Computed values

amorphous HfO2 surface bearing 6.7 OH groups per nm², reaction O-H* + Hf(MeCp)2Me2 → O-Hf(MeCp)Me2* + MeCpH (Hf(MeCp)2Me2 = dimethylbis(methylcyclopentadienyl)hafnium) at a full inhibitor layer of acetylacetone (enol) (bound by Hacac + OH* → C5H7O2* + H2O; 3.3 per nm²), cell footprint 1.19 nm², gas pressure set to 10 Pa
functional: transition-state theory on HSE06-D3(BJ)//r2SCAN+rVV10
remark: not checked against measurements; from a constrained structure, not a true saddle; one patch of a glass that a learned potential made; the final products' energy is unknown; with estimated vibrations
log10 of the net rate per site in s⁻¹, ignoring competing reactions (150 °C): -52.4
log10 of the net rate per site in s⁻¹, ignoring competing reactions (250 °C): -42.9
log10 of the net rate per site in s⁻¹, ignoring competing reactions (350 °C): -36.4